MgYPd [P-62m], (10-10) surface, 12.8 Å film by GAM => DOS near E$_F$ (about ±0.2 eV) 0.923 states/eV per atom
UIrSi3 [I4mm], (100) surface, 6.2 Å film by PBEsol => DOS near E$_F$ (about ±0.2 eV) 1.648 states/eV per atom, near-E$_F$ spin polarization 63.71 %, maximum site-projected spin moment 2.062 μB
Hf4MoPd3 [P4/mmm], (110) surface, 9.2 Å film by r2SCAN => DOS near E$_F$ (about ±0.2 eV) 0.887 states/eV per atom
Hf6ZnSn2, (10-10) film, about 13 Å thick (on the ordered crystal's own axes), with Pb for the outermost Sn by LDA (remark: doubtful: the average over energy may be far from the value at the Fermi level itself, and can even change the other way) => DOS near E$_F$ (about ±0.2 eV) 1.069 states/eV per atom
Zr2In [C2/m], (001) surface, 13.8 Å film by PBEsol => DOS near E$_F$ (about ±0.2 eV) 0.972 states/eV per atom
(110)-oriented Nb$_5$Mo$_4$Al surface [P4/mmm], 4.6 Å film by HSE06 => DOS near E$_F$ (about ±0.2 eV) 0.854 states/eV per atom
(100)-oriented Nb$_3$Al$_8$ surface [C2/m], 13.8 Å film by r2SCAN => DOS near E$_F$ (about ±0.2 eV) 0.344 states/eV per atom
(11-20)-oriented FePt$_2$ surface [P6$_3$/mmc], 8.6 Å film by HSEsol => DOS near E$_F$ (about ±0.2 eV) 0.428 states/eV per atom, maximum site-projected spin moment 3.687 μB